DFT results

Formula  Symmetry  Case  Method  Remark  Formation enthalpy [eV atom⁻¹]
ReCsF$_6$  R$\bar{3}$  -  r²SCAN  -  -2.6
NiZrHf$_2$Si$_4$  Pmm2  -  r²SCAN  -  -0.5
Sn$_3$S$_5$Te  P3m1  -  r²SCAN+rVV10  -  -0.5
Bi$_4$Ba$_5$  Cmce  -  r²SCAN  -  -1.2
GaInNi$_4$Ti$_2$  P4/mmm  -  HSE  doubtful: it relaxed to a cell whose proportions differ from the given one's by over 8%  -0.3
Nb$_3$TaN$_4$  C2/m  -  GGA-PBEsol  -  -1.3
As5P  -  sheet  GGA-PBEsol  -  0.1
PtFe$_7$  P4/mmm  -  WC  -  0.0
SnSc$_3$N$_2$  P6$_3$/mmc  -  rMS-RPBEl  -  -1.4
GaCd$_2$LiSe$_3$S  P1  -  PET-OMat-S+D3(BJ) (machine-learned potential)  -  -0.7
FeNb$_3$Zr  R3m  -  HSE  doubtful: it includes the strain energy of another functional's geometry  0.4
AlScCu$_2$O$_4$  R$\bar{3}$m  -  GGA-PBEsol  -  -2.2
Ba$_2$SbSiAs  P2$_1$/m  -  r²SCAN  -  -0.9
Zn$_2$NiIr$_2$OsTa$_2$  P$\bar{4}$m2  -  SCAN+rVV10  -  -0.4
TiCsS$_2$  R3m  -  GGA-PBEsol  -  -1.4
Al$_3$InSb$_2$As$_2$  R3m  -  vdW-DF2  -  -0.4